First-principles data

1. reaction Ru(chd)(CO)3* → Ru(cyclo[CH2CHCHCHCHCH])(CO)3* + H* on Ru(10-15) precovered with 11.8 H per nm², 1.69 nm² cell, chd: 1,3-cyclohexadiene: harmonic transition-state theory on RPBE//rev-vdW-DF2 (remark: an adsorbed state may be short-lived; may be too fast, as any rise to the separated fragments isn't counted; the reactant is unbound in this method, so this means little) lg(k_fwd/s⁻¹) at 200 °C 5.7, lg(k_fwd/s⁻¹) at 300 °C 7.2, lg(k_fwd/s⁻¹) at 400 °C 8.2
2. amorphous indium zinc oxide with an atomic In:Zn ratio of 2:1, Zn atom (neighbours O at 1.91, 1.92, 1.93 and 2.16 Å; nearest metal Zn at 2.71 Å; 2.91 Å from the defect) at an O vacancy (charge +2; the missing O was bonded to 3 In and 1 Zn; nearest metals In at 2.3 Å, In at 2.5 Å, In at 2.6 Å, In at 2.8 Å and Zn at 2.9 Å): r2SCAN meta-GGA (remark: not checked against measurements; a learned potential made the glass; includes a lasting rearrangement of the glass; without the cell's charged background, about 0.2 eV higher per unit of positive charge; with the core hole its sign may differ) Zn 1s XPS binding energy shift (initial-state approximation) referenced to the mean of all Zn sites in the defect-free film 0.18 eV, Zn 1s binding energy shift in the initial-state approximation, relative to the same atom without the defect -0.44 eV
3. Ge(100)-(2×1) with every dimer capped by one OH and one H, the OH groups aligned on one side of the row, Cl atom (bonded to Ge of the surface; accepting an H bond from O) of reacted HCl (split into Cl (on Ge) and H2O (with OH from the slab, with no bond to the surface)), adsorption density 0.78 nm⁻²: r2SCAN+rVV10 (remark: other products may be lower) r(Cl_ads–Ge_surf) 2.23 angstrom, d(H···A) of the H-bond accepted from O 2.45 angstrom, vertical position with respect to the top non-H surface atom prior to adsorption 0.4 angstrom
4. CH3CHCHC* → CH3CCHC* + H* on Ir(100): optB88-vdW//rev-vdW-DF2 (remark: the same calculation in rev-vdW-DF2 missed its lab check) activation energy from the adsorbed reactant 0.65 eV
5. amorphous indium zinc oxide with an atomic In:Zn ratio of 1:2, O atom (neighbours Zn at 1.90 Å (which has 4 O), Zn at 1.91 Å (4 O), Zn at 1.92 Å (4 O); 2.16 Å from the defect) at an O vacancy (charge 0; the missing O was bonded to 2 In and 2 Zn; nearest metals Zn at 2.1 Å, Zn at 2.2 Å, In at 2.3 Å, In at 2.6 Å and Zn at 3.3 Å), 1 eV broadening, energies calibrated against the measured ZnO peak: r2SCAN with half a core hole (remark: not checked against measurements; a learned potential made the glass) oxygen K-edge photoabsorption cross section at peak 1 of 2 0.88 Mb, X-ray absorption cross-section σ at the 2nd of 2 O K-edge peaks 0.64 Mb
6. Ge–Ge bond rupture on NH2O⁻ attack in aqueous medium (germanium represented by the cluster GeH(GeH3)(OH)–GeH3), 3 additional explicit water molecules, 1 M etchant, associative mechanism: r2SCAN-D4/SMD//B3LYP-D4 (remark: this method missed its lab check) complexation free energy at 25 °C (reactant complex minus separated reactants) 0.4 kJ mol⁻¹, G(first intermediate, adduct) − G(separated reactants) at 25 °C 7.6 kJ mol⁻¹, G_rel of intermediate 2 after bond scission and attachment of a new group to the center (25 °C, reference: separated reactants) 50.5 kJ mol⁻¹, Gibbs energy ΔG of transition state 3 (hydrogen transfer step) with respect to infinitely separated reactants at 25 °C 61.3 kJ mol⁻¹, free energy of the product complex with respect to the isolated reactants at 25 °C 8.5 kJ mol⁻¹
7. surface reaction CNH* → CN* + H* over IrSi(011), Si-terminated, axes b < a < c, with a preadsorbed Si density of 15.3 per nm², periodic surface cell of 1.57 square nanometres: RPBE//rev-vdW-DF2 (remark: the surface itself rearranges; the barrier may be far too high, as the path may not begin at the reactant's lowest pose; the layer is metastable) activation barrier for the back reaction starting from separately adsorbed products 1.52 eV
8. gaseous AlBr3(OMe2), name: tribromo(dimethyl ether)aluminium: binary-encounter-Bethe (BEB) theory on G0W0 levels//ωB97X-D3(BJ) (remark: not checked against measurements) σ_ion (total, electron impact, 100 eV) 21.8 Å², σ_ion (total, electron impact, 200 eV) 16.6 Å², σ_ion (total, electron impact, 500 eV) 9.45 Å², σ_ion (total, electron impact, 1000 eV) 5.65 Å²
9. amorphous In-Ga oxide (In:Ga = 1:5), Ga atom (with a share of the trapped electrons; neighbours O at 1.90, 2.07 and 2.23 Å; nearest metal Ga at 2.99 Å; 1.5 Å from the defect) at an O vacancy (charge 0; the missing O was bonded to 3 Ga; nearest metals Ga at 1.5 Å, Ga at 2.0 Å, Ga at 2.1 Å, In at 3.5 Å and Ga at 3.7 Å): r2SCAN meta-GGA (remark: not checked against measurements; a learned potential made the glass; with the core hole its sign may differ) Ga 1s XPS binding energy shift (initial-state approximation) referenced to the mean of all Ga sites in the defect-free film -0.06 eV, Ga 1s binding energy shift in the initial-state approximation, relative to the same atom without the defect -0.36 eV
10. amorphous indium gallium oxide with an atomic In:Ga ratio of 1:2, Ga atom (bonded to 4 O; 2.47 Å from the defect) at interstitial H (charge -1; as a hydroxyl; nearest metals Ga at 2.4 Å, Ga at 2.4 Å, Ga at 2.5 Å, Ga at 2.7 Å and In at 2.9 Å): LAK on r2SCAN geometries (remark: such values missed their lab check; a learned potential made the glass; metals trap two of the electrons, and in HSE06 such forms are almost never as stable as charge +1; includes a lasting rearrangement of the glass) ⁷¹Ga quadrupolar coupling constant C_Q -11.3 MHz
11. orthorhombic Sb2Se3, substitutional tin on the selenium site (SnSe), Wyckoff 4c, CN = 3 (Sb), d_avg = 2.87 Å: r2SCAN+rVV10 with HSE06 band edges (remark: a lower state may be missing) (0/2-) transition level above the valence band 1.11 eV, (0/2-) transition level below the conduction band 0.30 eV
12. distorted cubic TaN(100) without adsorbates, intact adsorbed SiCl4, adsorption density 0.65 nm⁻²: r2SCAN on r2SCAN+rVV10 geometries (remark: the thin slab distorts; the surface is metastable, as it has a lower form; partly dissociated, with a bond stretched by over 18%; at best metastable, as a reacted form is lower) work function after adsorption 4.03 eV
13. diamond(111), with one H on each top C atom, after adsorbing 2.3 O per nm², reaction 1/2 O2(g) → O(surface), 0.88 nm² cell: rev-vdW-DF2//r2SCAN+rVV10 (remark: r2SCAN+rVV10 missed its lab check on metals) ΔEr averaged over coverage from 0 to this value -1.69 eV, ΔEr averaged over the coverage interval starting at 1.1 nm⁻² and ending at this coverage -1.75 eV
14. hydroxylated m-HfO2(-111) with 2.3 terminal and 2.3 bridging OH groups per nm², band of the antisymmetric Hf-O stretch of O bonded to three Hf (mixed with the antisymmetric Hf-O stretch of O bonded to two Hf; skeletal bend at Hf bonded to seven O; one mode per cell) at the reacting site after the step (O)2HfCl2* + H2O → (O)2HfCl(OH)* + HCl (earlier: HfCl4 binds at O-H and loses Cl as HCl, then the grafted group loses Cl as HCl to another O-H), slab model with a cell area of 1.3 nm²: r2SCAN+rVV10 (remark: not checked against measurements; the product may have lower forms) IIR per cell (E ⊥ surface) 220 km/mol
15. MgO (#225), substitutional titanium on the magnesium site paired with hydrogen in an interstitial position (Ti_Mg–H_i), charge -1, spin 1, about C3v symmetry, nucleus: O with 6 Mg at 2.00 to 2.23 Å and 1 H at 2.05 Å, 3.74 Å from the atom with the most spin: HSE06 hybrid DFT principal component of A(¹⁷O) with the smallest absolute value 2.84 MHz, oxygen-17 hyperfine interaction tensor eigenvalue with the middle absolute value 2.84 MHz, oxygen-17 hyperfine interaction tensor eigenvalue farthest from zero 3.59 MHz, core contribution to the ¹⁷O Fermi contact term -0.35 MHz
16. Si2H6* → SiH3SiH2* + H* on CsCl-type RuSi(110), Ru/Si termination, 2.1 C(CH2)3 per nm² precoverage, 0.97 nm² cell, tmm: trimethylenemethane: rev-vdW-DF2 (remark: this method missed its lab check on clean surfaces' barriers; a bond is so stretched that an adsorbate may be little more than its pieces) activation barrier for the back reaction starting from separately adsorbed products 0.69 eV
17. aqueous species Y(C2O4)2(H2O)4⁻, dodecahedral, singlet, ligand bound by 4 carboxyl O; ligand, in any protonation state: oxalate: B3LYP-D4/C-PCM with 12 explicit outer waters average Y–O(carboxyl) bond length 2.366 angstrom, mean Y–O(H2O) bond length 2.438 angstrom, number of H-bonds donated to outer-shell waters 8, number of hydrogen bonds accepted from outer-sphere water molecules 11
18. the aqueous cleavage of the Si-C bond of SiF3-C≡CH (a cluster model of a low-k film, as made or after a plasma) by OH⁻, 3 further explicit waters, etchant at 1 mol/L, an alternative to the lowest path found, associative path: ωB97M-V/C-PCM//B3LYP-D4 (remark: this method missed its lab check; rough, as a constrained structure stands in for a saddle) ΔG‡ at 25 °C (maximum rise in G from the reactants or any prior minimum) 83.4 kJ mol⁻¹
19. chlorine substituted for copper at the (112)[1-10] symmetrical tilt grain boundary in theta-CuAl2, areal solute density 1/0.83 nm⁻²: r2SCAN meta-GGA (remark: not checked against measurements; the fracture surfaces are metastable) free-surface segregation energy from its most stable form, off the lattice sites beside an empty Cu site, in bulk CuAl2 (negative if bound) (solute at its most stable site on either fracture surface) -4.65 eV
20. the reaction Mo(CH2CHCH2)Cp(CO)2* → Mo(CH2CHCH2)Cp(CO)* + CO* on Mo(321) precovered with 1.8 CH2CHCH2 per nm², 1.67 nm² cell: rev-vdW-DF2 (remark: this method missed its lab check on clean surfaces' barriers; the layer rearranges into a higher form than its reference, and a lower one may exist; the search may have missed a lower arrangement of the layer) transition-state energy relative to the gas-phase reactant -4.79 eV, ΔEa,app (covered − clean), with gas-phase reference states 0.39 eV
21. HfO2 on Si(001), Si atom (bonded to 1 P at 2.20 Å and 3 Si at 2.37 to 2.42 Å; bonded to the added P; 1.6 Å into the Si from the interface) at a Si dangling bond (backed by two Si and one O) with P in place of the Si (charge -2; 0.4 Å into the Si from the interface) in a stack: r2SCAN ΔSCF on HSE06 geometries (remark: atoms' shifts narrowly missed their lab check; one small model of the interface; includes a wider rearrangement of the stack; the frozen core made Si's shifts 12% too large in test molecules) ΔBE (Si 2p, same atom, with defect minus without) -0.27 eV
22. a-InGaZnO4 cooled at a rate of 3 × 10¹² K/s, Ga atom (bonded to 5 O; 3.64 Å from the defect) at interstitial H (charge +1; as a hydroxyl; nearest metals Ga at 2.4 Å, Zn at 2.5 Å, In at 2.9 Å, Zn at 3.0 Å and Ga at 3.3 Å): r2SCAN meta-GGA (remark: such values missed their lab check; a learned potential made the glass; the sign means little, as η is near 1) ⁷¹Ga quadrupolar coupling constant C_Q -16.9 MHz, quadrupolar asymmetry 0.94
23. amorphous In-Ga-Zn oxide (In:Ga:Zn = 2:3:1), Ga atom (neighbours O at 1.85, 1.93, 1.96, 1.98 and 2.12 Å; nearest metal Ga at 3.09 Å), defect-free, quenched sample 8: LAK ΔSCF on r2SCAN geometries (remark: not checked against measurements; a learned potential made the glass) gallium 2p core-level binding energy minus its mean value in the film without defects 0.25 eV
24. magnesium-doped AlP (F-43m) with a dopant concentration of 7.6×10²⁰ atoms/cm³ (3.12% of the aluminum replaced), neutral dopants in a periodic supercell, undoped r2SCAN lattice parameters, without SOC: r2SCAN meta-GGA (remark: the same calculation in HSE06 missed its lab check) hole optical mass 0.691 m0, unscreened plasma frequency 1.23 eV